First-principles data

According to HISS, an O vacancy with added N near the interface of amorphous Al2O3 on bixbyite In2O3(001) (0.0 Å into the bixbyite In2O3 from interface 1) (remark: one site in one model; the same calculation in HSE06 missed its lab check) has a transition level above valence band of bixbyite In2O3 (0/-1) of 2.85 eV.